First-principles data

We ran PBE+D3(BJ) on W2Se3Te [#156] (ordered, space group P3m1, 20% unlike pairs) and found that its energy difference ΔE with respect to the P-3m1 arrangement having 20% dissimilar-atom pairs is -1.071 meV/atom.

We ran PBE+D3(BJ) on W2SSe3 [#187] (ordered, space group P-6m2, 15% unlike pairs) and found that its energy difference ΔE with respect to the P-3m1 arrangement having 20% dissimilar-atom pairs is 1.344 meV/atom.